First-principles data

CsNaLiSb (R-3m) / r2SCAN+rVV10 / density 3.44 g/cm³ / energy above competing phases 50 meV/atom / cohesive energy 2.17 eV/atom
Ba<sub>7</sub>Ca<sub>8</sub>Ni(O<sub>2</sub>)<sub>16</sub> (P1) / PBE0 / density 4.41 g/cm³ / energy above competing phases 87 meV/atom
MgNiHg<sub>4</sub> (Cmmm) / r²SCAN / density 12.05 g/cm³ / energy above competing phases 118 meV/atom / cohesive energy 1.33 eV/atom / states at Fermi level 0.47 per eV per atom
K<sub>3</sub>Li<sub>4</sub>Ba<sub>4</sub>Zn<sub>4</sub>InF<sub>24</sub> (P-43m) / r²SCAN / density 4.83 g/cm³ / energy above competing phases 14 meV/atom / cohesive energy 4.40 eV/atom
Sc4Rh3Sn (R-3m) / r²SCAN / density 6.97 g/cm³ / energy above competing phases 89 meV/atom / cohesive energy 5.36 eV/atom / states at Fermi level 0.47 per eV per atom
Hf<sub>15</sub>N<sub>16</sub> (R-3m) / r2SCAN+rVV10 / density 13.05 g/cm³ / cohesive energy 7.65 eV/atom / states at Fermi level 0.096 per eV per atom
V<sub>5</sub>O<sub>9</sub> (P-1) / r²SCAN / density 4.38 g/cm³ / energy above competing phases 115 meV/atom / cohesive energy 6.05 eV/atom / states at Fermi level 0.21 per eV per atom
TaTe4 (P4/ncc) / r²SCAN / density 7.56 g/cm³ / energy above competing phases -26 meV/atom / cohesive energy 3.70 eV/atom / states at Fermi level 0.15 per eV per atom